We ran r²SCAN+rVV10 on Sb adatom on free-standing single-layer hexagonal BN with an SW defect (at its adsorption site for approach from above) (remark: the atom heals the defect) and found that its Bader charge of Sb is 0.02 e, its Hirshfeld moment of Sb is 0.86 μB, its net spin moment is 1 μB and its shortest Sb-N distance is 2.38 Å.